Calculated properties

crystal & space group & case & method & remark & result & measured \\
\hline
CaTi2Ta4N10 & Cm & compare: mixture & LDA against the same mixture relaxed again & - & energy in LDA above the mixture of its competing phases 50 meV per atom & - \\
BaPt5Si & P4/mmm & - & r2SCAN & - & net magnetic moment 0.00 μB/atom & - \\
In2Rh2O7 & Fd-3m & - & r2SCAN & - & net magnetic moment 0.18 μB/atom & - \\
Mg2CdS3 & Fdd2 & - & HSE06 & - & calculated least direct gap 3.57 eV; calculated band gap with spin-orbit coupling 3.55 eV & - \\
Mg2Sn2P2Te & R-3m & - & r²SCAN+rVV10 & - & density 4.60 g/cm³; energy above competing phases 139 meV/atom; cohesive energy 3.25 eV/atom & - \\
Ni6RhZn3Ga2 & P1 & - & r2SCAN & - & density 9.28 g/cm³; energy above competing phases 44 meV/atom; cohesive energy 3.93 eV/atom; states at Fermi level 0.41 per eV per atom & - \\
TiMoCoSi2 & Imm2 & - & r2SCAN & - & density 6.50 g/cm³; energy above competing phases 49 meV/atom; cohesive energy 5.46 eV/atom; states at Fermi level 0.57 per eV per atom & - \\
CuZnF5 & P2_1/c & - & r²SCAN+U & - & elongation of the equilibrium shape 1.09; share of the equilibrium shape on its main form of face 28 %; sphericity of the equilibrium shape 0.90 & - \\
GdTaO4 (010) surface & C2/c & - & HSE06, as a correction to r²SCAN & - & electron affinity by HSE06 2.73 eV; ionisation energy by HSE06 8.48 eV & - \\
CsNb3O6 & R-3 & - & r2SCAN & - & net magnetic moment 0.00 μB/atom & - \\
KHf2TiN4 & R-3m & - & r2SCAN & - & net magnetic moment 0.00 μB/atom & - \\
NaBi3O8 (130) surface & Cmmm & - & r²SCAN+rVV10 & - & surface energy 0.90 J/m2 & - \\
Sn3As2O & Cm & - & r2SCAN & - & bulk modulus 40 GPa & - \\
LaZnAsO & R-3m & - & HSE06 & - & calculated band gap 1.71 eV & LaZnAsO (phase not stated): band gap 1.5 eV (approximate) \\
Ni2ZnGe & Fm-3m & - & r2SCAN & - & formation energy -0.21 eV/atom & - \\
Li3La8CuNb4O24 & P-1 & - & r2SCAN & - & bulk modulus 111 GPa & - \\
CaCo2Si2 & P4/nmm & - & r2SCAN & - & density 4.87 g/cm³; energy above competing phases 99 meV/atom; cohesive energy 4.62 eV/atom; states at Fermi level 0.58 per eV per atom & - \\
BaPb26Se27 & Fm-3m & - & HSEsol & - & volume 28.6 Å³/atom & - \\
Zn7SnGe8O24 & Pm & - & r²SCANh & - & formation energy -1.61 eV/atom & - \\
BaIn2GeN4 & I-42m & - & HSE06 & - & calculated least direct gap 1.02 eV; calculated band gap with spin-orbit coupling 0.91 eV & - \\
Ba3Ca4H12Br2 (11-21) surface & P-6 & - & r2SCAN & perhaps lowered by a distortion & surface energy 0.42 J/m2 & - \\
TaNb4Pb & Pmmn & - & r2SCAN & - & net magnetic moment 0.00 μB/atom & - \\
CaYAlHfO6 (1-10) surface & P-1 & - & r2SCAN & - & surface energy 1.55 J/m2 & - \\
La3InN2 & P6_3/mmc & - & r2SCAN & the magnetic order is undecided & largest atomic moment 0.15 μB; magnetisation 0.05 T; size of the spin polarisation at Fermi level 29 % & - \\
Ca3SiO & Pnma & (100) surface & r2SCAN & - & surface energy 0.84 J/m2 & - \\
GeSi & R-3m & - & a fit to the RPA's screening (on r²SCAN's bands) & - & inverse range of the screening 1.21 Å⁻¹ & - \\
Cd7InP16 & P1 & - & r²SCANh & - & volume 23.4 Å³/atom & - \\
Lu4Cu3Ag (211) surface & Im-3m & - & r2SCAN & - & surface energy 1.37 J/m2 & - \\
Mn2C (10-11) surface & P-31m & - & r2SCAN & - & surface energy 1.95 J/m2 & - \\
Bi2ThHfO7 & Cmcm & - & PBEsol & - & volume 14.5 Å³/atom & - \\
GaAl (001) surface & P4/nmm & - & the study of adsorption in HSE06+D4 (starting from r²SCAN's structures) & - & adsorption energy of Cl by HSE06+D4 -0.66 eV & - \\
DyY3S6 & P2_1/m & - & the study of doping limits (r²SCAN+rVV10, against HSE06's band edges) & - & n-type doping limit below the conduction-band bottom -1.53 eV; p-type doping limit above the valence-band top 0.07 eV & - \\